Computed values

According to r2SCAN on r2SCAN+rVV10 geometries, a Si atom (bonded to 2 H and Si, and to O of the surface) of intact adsorbed Si2H6 on hydroxylated m-HfO₂(-111) with terminal and bridging OH coverages of 2.3 and 2.3 nm⁻² (coverage 0.76 per nm²) has a Si Bader charge (ground state) of 2.07 e, an atoms-in-molecules (AIM) charge on Si with the core vacancy present and its charge counted of 1.21 e and a Bader electrons gained by the adsorbate upon core-hole creation (overestimates the charge transfer) of 0.59.